First-principles data

PBEsol+DMFT gives Cu3MoTe4 (No. 215) a maximum long-time d-shell magnetic moment in the paramagnetic phase of 0.598 Bohr magnetons, a maximum instantaneous local moment of a d shell of 1.883 Bohr magnetons and a quasiparticle mass enhancement 1/Z of 1.268.
hybrid DFT (HSE06) gives Al2FeIr2MnNb2 (No. 115) (-0.75% isotropic strain within the (001) plane) a computed Eg of 0.00 eV.
LAK predicts that C10H4F3NO2S (No. 14) (P = 4 GPa) has a computed direct gap Eg,dir of 2.934 eV.
DFT (r2SCAN) predicts that HfNb2P (No. 63) (+1.5% isotropic strain within the (001) plane) has a lattice constant a of 3.557 Å, a b lattice parameter of 10.04 Å, a lattice parameter c of 7.921 Å, a D_calc of 9.281 g cm⁻³, a mean NN distance of 2.607 Å and a shortest Nb nearest-neighbour distance of 2.551 Å.
SCAN+rVV10 gives Pt2SSe5Ti (No. 156) a mean density of states in a window of roughly ±0.2 eV centred on EF of 0.126 states/eV per atom.
r2SCAN+rVV10 gives BrCl3CsFr3 (No. 38) (remark: doubtful) a hole effective mass (harmonic mean over directions) of 1.637 m_e.
DFT (r2SCAN) predicts that BaCaBiF (P4/nmm) has a cell volume per atom of 30.6 Å³ per atom.
DFT (r2SCAN) gives GePtSr2 (No. 160) (remark: doubtful) an average Fermi velocity of 3.546 10⁵ m/s.
optB88-vdW predicts that cubic CaMnO3 (remark: not the ground state) has a cell volume per atom of 10.6 Å³ per atom.
SevenNet-0 (machine-learned potential) gives Cu2GeV (No. 139) (-2% [110] uniaxial strain) a cell volume per atom of 13.1 Å³ per atom.
DFT (r2SCAN) predicts that Mn6BSi2 (P-62m) (spins alternating (0001) planes) has a reflectance (589 nm) of 54.34 %, a n(589 nm) of 4.128, an imaginary refractive index (589 nm) of 3.141, a n(193 nm) of 1.910 and an imaginary refractive index (193 nm) of 1.924.
PET-MAD-S 1.6 (machine-learned potential) predicts that Ag2CdSSiTe3 (No. 8) (Cm chemical order, 50% hetero-pairs) has a formation energy from the elements of -0.30 eV per atom.
TASK gives Rh8V (No. 139) (P = 6 GPa) a mean density of states in a window of roughly ±0.2 eV centred on EF of 0.953 states/eV per atom.
DFT-PBEsol predicts that Co4Ga (No. 87) has a formation energy from the elements of -0.09 eV per atom.
rev-vdW-DF2 predicts that Cu3TaS3Te (R3m) (-2% uniaxial strain along [1-100]) has a hole effective mass (harmonic mean over directions) of 0.629 m_e.
DFT (LDA) gives C28H32CdO9 (C2) a CBM effective mass of 3.07 m_e.